DFT-HSE06 predicts that an O vacancy with 2 La in place of 2 Hf beside it near the interface of orthorhombic HfO2(100) on amorphous SiO2 (0.3 Å into the orthorhombic HfO2 from interface 1) (remark: one site in one model; this method missed its lab check) has a defect charge transition energy (0/-2) above the valence band edge of orthorhombic HfO2 of 4.81 eV.